| formula | space group | system | functional | remark | result |
|---|---|---|---|---|---|
| Al3As2Sb | Cm | - | PBE | - | mean bond length between the Al site and its 4 nearest neighbours 2.558 Å |
| BaVSe3 | P6_3/mmc | NSP calculation | LDA | doubtful: it includes the strain energy of another functional's geometry | energy relative to the ferromagnetically initialized configuration 9.64 meV per V atom |
| PbSi4C3Ge2 | I-4m2 | - | PBE | - | volume 16.2 A^3/atom |
| Heusler LiPd2Ge | - | - | PET-OMAD-S (machine-learned potential) | without LO-TO splitting | highest-frequency Γ mode without LO–TO splitting 411 cm^-1 |
| Pb2CGe | P3m1 | - | LAK | - | volume 27.0 A^3/atom |
| ZrSSe | P3m1 | - | PBE+D3(BJ) | - | lattice parameter a 3.686 Å; unit-cell parameter c 5.885 Å; density 4.849 g/cm^3; ⟨dNN⟩ 2.598 Å; shortest Zr–X distance (X in the first shell) 2.551 Å; maximum distance from Zr to its first-shell neighbors 2.692 Å |
| AlIn3Bi4 | P-43m | - | PBE | - | density 6.537 g/cm^3; ⟨dNN⟩ 2.869 Å; lattice parameter a 6.744 Å; mean bond length between the Bi site and its 4 nearest neighbours 2.921 Å |
| η2-AlCu | C2/m | - | r²SCAN | - | density of states within about 0.2 eV of the Fermi energy 0.203 states/eV per atom |